DFT results

With PBEsol, we obtain for Ga3NPAs in Cm a shortest Ga–neighbor distance in the first coordination shell of 1.955 Å and a longest center-to-vertex distance in the Ga coordination polyhedron of 2.431 Å.
With PBE, we obtain for Ga6AlN7 in C2/m a shortest Ga–neighbor distance in the first coordination shell of 2.113 Å and a longest center-to-vertex distance in the Ga coordination polyhedron of 2.162 Å.
With PBE, we obtain for In2GaAl3As6 in Cm a shortest Ga–neighbor distance in the first coordination shell of 2.501 Å and a longest center-to-vertex distance in the Ga coordination polyhedron of 2.519 Å.
Calculations on GaVS<sub>4</sub> in Cmmm, #65 (at p = 10 GPa) with PBEsol (remark: doubtful) yield a shortest Ga–neighbor distance in the first coordination shell of 2.301 Å.
With PBE, we obtain for GaIn<sub>2</sub>BP<sub>4</sub> in Pm, #6 a shortest Ga–neighbor distance in the first coordination shell of 2.353 Å and a longest center-to-vertex distance in the Ga coordination polyhedron of 2.569 Å.
With r²SCAN, we obtain for Pd<sub>7</sub>Ga<sub>3</sub> in C2/m, #12 a shortest Ga–neighbor distance in the first coordination shell of 2.523 Å and a longest center-to-vertex distance in the Ga coordination polyhedron of 2.941 Å.
With PBEsol, we obtain for ordered In<sub>0.25</sub>Ga<sub>0.75</sub>N in Cm, #8 a shortest Ga–neighbor distance in the first coordination shell of 1.920 Å and a longest center-to-vertex distance in the Ga coordination polyhedron of 2.016 Å.
Calculations on ordered In<sub>0.5</sub>Ga<sub>0.25</sub>Al<sub>0.25</sub>N in Pm, #6 with PBEsol yield a shortest Ga–neighbor distance in the first coordination shell of 1.921 Å and a longest center-to-vertex distance in the Ga coordination polyhedron of 2.043 Å.
Calculations on ordered In<sub>0.5</sub>Ga<sub>0.5</sub>P<sub>0.5</sub>Sb<sub>0.5</sub> in Pm, #6 with PBE yield a shortest Ga–neighbor distance in the first coordination shell of 2.407 Å and a longest center-to-vertex distance in the Ga coordination polyhedron of 2.697 Å.
With PBEsol, we obtain for a two-dimensional crystal of In<sub>2</sub>Ga<sub>4</sub>Se<sub>3</sub>S<sub>3</sub> (uniaxial ε = +1.5% along the shortest lattice translation) (remark: doubtful) a shortest Ga–neighbor distance in the first coordination shell of 2.305 Å.
With PBEsol, we obtain for Cr2GaAs in P21 a shortest Ga–neighbor distance in the first coordination shell of 2.455 Å and a longest center-to-vertex distance in the Ga coordination polyhedron of 3.019 Å.
With PBEsol, we obtain for GaAl<sub>2</sub>B<sub>3</sub>N<sub>6</sub> in Cm, #8 a shortest Ga–neighbor distance in the first coordination shell of 1.841 Å and a longest center-to-vertex distance in the Ga coordination polyhedron of 1.891 Å.
Calculations on ordered In<sub>0.75</sub>Ga<sub>0.25</sub>Te<sub>0.25</sub>Se<sub>0.75</sub> in Pm, #6 with r2SCAN+D3(BJ) yield a shortest Ga–neighbor distance in the first coordination shell of 2.483 Å and a longest center-to-vertex distance in the Ga coordination polyhedron of 2.630 Å.
With rVV10, we obtain for GaB<sub>2</sub>N<sub>2</sub>Sb in Cm, #8 a shortest Ga–neighbor distance in the first coordination shell of 1.987 Å and a longest center-to-vertex distance in the Ga coordination polyhedron of 1.987 Å.
With PBEsol, we obtain for ordered In<sub>0.5</sub>Ga<sub>0.5</sub>AlO<sub>3</sub> in Cm, #8 a shortest Ga–neighbor distance in the first coordination shell of 1.950 Å and a longest center-to-vertex distance in the Ga coordination polyhedron of 2.105 Å.
Calculations on Li<sub>2</sub>SrGa<sub>2</sub> in I4/mmm, #139 (+2% (001) biaxial strain) with PBEsol (remark: doubtful) yield a shortest Ga–neighbor distance in the first coordination shell of 2.411 Å.